{"formula": "Ga2GeS", "sg": "I-42d", "case": "carriers: electrons", "xc": "DFT-HSE06", "least vertical distance from the electrons' band to the next, near its edge, in HSE06, up to 5 eV [eV]": 0.63}